## trigonal Cd2MnNiS4 (space group P3m1, trigonal), 1 + 1 superlattice
AM05 results
remark: doubtful: it includes the strain energy of another functional's geometry
formation energy per atom: -0.33 eV/atom

## trigonal NbMoCSi (space group P3m1, trigonal)
PET-OMat-S (machine-learned potential) results
formation energy per atom: -0.22 eV/atom

## SnGeS3Se (space group P3m1), 1 + 1 superlattice
r2SCAN+D3(BJ) results
remark: doubtful: it includes the strain energy of another functional's geometry
formation energy per atom: -0.36 eV/atom

## Pd3CoSe2Te2 (space group P3m1)
PET-OMat-S (machine-learned potential) results
formation energy per atom: -0.25 eV/atom

## orthorhombic PtPdSi2 (space group Pmc21, orthorhombic)
MACE-MPA-0 (machine-learned potential) results
formation energy per atom: -0.62 eV/atom

## NbSSe, ultrathin sheet
MACE-MPA-0 (machine-learned potential) results
remark: doubtful: it includes the strain energy of another functional's geometry
formation energy per atom: -0.94 eV/atom

## trigonal ordered HgSi0.5Ge0.5N2 (space group P3m1, trigonal), 1 + 1 superlattice
DFT (r2SCAN) results
remark: doubtful: it includes the strain energy of another functional's geometry
formation energy per atom: 0.43 eV/atom

## monoclinic ordered Pb2CSi0.5Ge0.5 (space group Pm, monoclinic), 1 + 1 superlattice
DFT (r2SCAN) results
remark: doubtful: it includes the strain energy of another functional's geometry
formation energy per atom: 1.03 eV/atom

## TaNbPb2S4 (space group P-6m2), 1 + 1 superlattice
DFT (PBEsol) results
formation energy per atom: -0.98 eV/atom

## hexagonal NbCrAlC (space group P63mc, hexagonal)
PET-OMat-S (machine-learned potential) results
formation energy per atom: -0.31 eV/atom

## monoclinic BAlSbAs (space group Pm, monoclinic), 1 + 1 superlattice
DFT (PBEsol) results
formation energy per atom: 0.20 eV/atom

## monoclinic CdHg2Zn3Se3S3 (space group Cm, monoclinic), 1 + 1 superlattice
MACE-MPA-0 (machine-learned potential) results
formation energy per atom: -0.49 eV/atom